r2SCAN on r2SCAN+rVV10 geometries run on bare Pt(111), surface Pt atom (bonded to 9 Pt, and to Cl and Mo of the adsorbate; 0.1 Å above the adsorbate-free surface's top heavy atom) beside intact adsorbed MoO2Cl2, coverage 0.94 per nm² (remark: partly dissociated, with a bond stretched by over 18%) finished: Bader charge of Pt (ground state) = -0.03 e, Bader charge of Pt (with the core hole, counting its charge) = 0.04 e